DFT results

BaHg [Pm-3m], (110) surface, 11.6 Å film by PBEsol -> work function φ 2.62 eV
LaTe, (001)-cut slab, ≈10 Å thick, La → Y substitution at the outermost La sites by WC -> work function φ 3.13 eV
BaSrHf2Se12, 2D sheet by PBEsol (remark: doubtful) -> work function φ 5.57 eV
WTe2, substitutional In on the W site (In(W)) in a sheet, 8.33% In substitution by PBE -> work function φ 4.47 eV
GaSe, substitutional Sn on the Ga site (Sn(Ga)) in a sheet, site fraction 1/18 by PBEsol -> work function φ 4.07 eV
β1-Ni3Si (111), 6.0 Å slab by RPBE -> work function φ 4.64 eV
B19 TiPt (100) [Pmma, orthorhombic], 9.1 Å slab by r2SCAN (remark: doubtful: the cells may differ in a second way, such as a distortion that only some of them made, so their differences needn't come from the stated change) -> work function φ 4.42 eV
PbGe (110) [F-43m, cubic], 6.8 Å slab by LDA -> work function φ 4.67 eV
Sb2Se2Te, neutral Sb vacancy (V(Sb)) (next to 6 Se) in a sheet, with -1.5% equibiaxial in-plane strain applied to a 35-atom cell by WC (remark: doubtful) -> work function φ 5.61 eV
Mn2CoNiP2 (010) [P2_1/m, monoclinic], 5.1 Å slab by revPBE -> work function φ 4.25 eV
AuAg2 (0001) [P-3m1, trigonal], 7.2 Å slab by PBE -> work function φ 4.60 eV
HfZrV2S8, 2D sheet by PW91 -> work function φ 6.01 eV
CuAsN2 (110) [I-42d, tetragonal], 9.6 Å slab by LDA -> work function φ 5.48 eV
HfZrSe2Te2, 2D sheet by HSE06 (remark: doubtful: the step to a band edge, which was taken from another method's bands, may not hold here) -> work function φ 4.77 eV
SnSi2CGe2 (010) [Cm, monoclinic], 5.5 Å slab by PBE -> work function φ 4.44 eV
AuCuSnBi (11-20) [P3m1, trigonal], 8.7 Å slab by LDA -> work function φ 4.58 eV